DFT results

CsLuO2 (space group P63/mmc) was studied in r²SCAN, where its lowest Γ-point phonon frequency excluding acoustic modes (imaginary reported as negative) equals 47.74 1/cm, its mean κ_lat (T = 300 K) equals 8.376 W/(m·K), its lattice thermal conductivity perpendicular to the c axis at room temperature equals 9.883 W/(m·K), its c-axis component of the lattice thermal conductivity tensor at room temperature equals 5.363 W/(m·K) and its isotropic average of the lattice thermal conductivity tensor at room temperature in the absence of isotopic disorder equals 8.378 W/(m·K). CrNi5 (space group Cmmm) was studied in GGA-PBEsol, where its V/N equals 10 Å³/atom.